Simulation summary

Crystal; Case; Method; Remark; Result
amorphous SiO2 with 4.1 OH per nm²; "band of the antisymmetric C-H stretch of CH3 bonded to N (the lower in wavenumber of 2 such; 4 modes per cell) at the reacting site before the step O-H* + O-Hf(C5H5)(NMe2)2* → (O)2Hf(C5H5)(NMe2)* + HNMe2 (earlier: HfCp(NMe2)3 binds at O-H and loses NMe2 as HNMe2), 1.5 nm² cell"; r2SCAN+rVV10; "such values missed their lab check in r2SCAN+rVV10; one small patch, and a learned potential made the glass"; "min. harmonic freq. in the band 3006 cm-1; maximum harmonic wavenumber among the band's modes 3014 cm-1"
H–Si(110) (one Si–H bond per surface Si); band of the Si-H stretch of SiH bonded to three Si (12 modes per cell), simulation cell of 1.3 nm²; r2SCAN+rVV10; -; "min. harmonic freq. in the band 2138 cm-1; maximum harmonic wavenumber among the band's modes 2157 cm-1; vibrational wavenumber (harmonic, probing field normal to the surface) 2157 cm-1; infrared absorption wavenumber (harmonic approx., in-plane field) 2138 cm-1"
β-phase Si₃N₄ (0001) surface with areal densities of 6.0 NH₂/nm² and 6.0 NH/nm²; "band of the scissor of NH2 bonded to Si (6 modes per cell) at the reacting site after the step N-MoF5* + NH3 → N-MoF4(NH2)* + HF (earlier: MoF6 binds at N-H and loses F as HF; one surface proton had also moved), simulation cell of 1.5 nm²"; r2SCAN+rVV10; "such values missed their lab check in r2SCAN+rVV10; the product may have lower forms"; "min. harmonic freq. in the band 1532 cm-1; maximum harmonic wavenumber among the band's modes 1593 cm-1; vibrational wavenumber (harmonic, probing field normal to the surface) 1561 cm-1; infrared absorption wavenumber (harmonic approx., in-plane field) 1578 cm-1"